Calculated properties

Formula, Symmetry, Functional, Result
K₄NaCuO₂Se, No. 123, r2SCAN+rVV10, average Bader volume of K 22.6 Å³; average Bader volume of Na 10.6 Å³; average Bader volume of Cu 28.6 Å³; average Bader volume of O 18.0 Å³; average Bader volume of Se 51.8 Å³
HfNb₃Al₂C₂, No. 156, DFT (r2SCAN), average Bader volume of Hf 13.8 Å³; average Bader volume of Nb 14.8 Å³; average Bader volume of Al 19.2 Å³; average Bader volume of C 11.6 Å³
MgMnNi₄, No. 216, DFT (r2SCAN), average Bader volume of Mg 5.3 Å³; average Bader volume of Mn 13.1 Å³; average Bader volume of Ni 14.0 Å³
Li₂BaSiSe₄, No. 121, r2SCAN+rVV10, average Bader volume of Li 4.2 Å³; average Bader volume of Ba 27.0 Å³; average Bader volume of Si 8.0 Å³; average Bader volume of Se 38.9 Å³